First-principles data

formula; system; method; remark; lowest-energy charge state over the entire Si₀.₇₅Ge₀.₂₅ bandgap [e]
SiO₂ on strained Si₀.₇₅Ge₀.₂₅(001), lattice-matched in-plane to Si; Si dangling bond (backed by two Si and one Ge, a centre of the Pb family) with added S near the interface, Si₀.₇₅Ge₀.₂₅ side of interface 1, d = 0.9 Å; TASK; "one site in one model; shallow levels aren't counted; a lower structure may be missing"; -1